Simulation summary

[r2SCAN+rVV10] a free-standing (101) film of 8 cation layers cut from polar orthorhombic (Pca21) Hf0.5Zr0.5O2, polar axis c, Hf and Zr in alternate planes, at +3% biaxial strain, bare (remark: not checked against measurements; includes the effect of the field from its faces' net charge; it may have no barrier to the lower form; only metastable): excess stress per surface in the direction of the 5.19 Å cell edge (positive values tensile) = -5.55 N/m, excess stress per surface transverse to the 5.19 Å cell edge (positive values tensile) = -2.20 N/m, excess shear stress per face along the 5.19 Å cell edge (absolute value) = 0.06 N/m